| crystal | space group | system | method | frequency at 50% cumulative lattice thermal conductivity for 100 nm grains [cm⁻¹] | frequency at 90% cumulative lattice thermal conductivity for 100 nm grains [cm⁻¹] |
|---|---|---|---|---|---|
| SiAsSe | #52 | at T = 300 K | r²SCAN+rVV10 | 53 | 135 |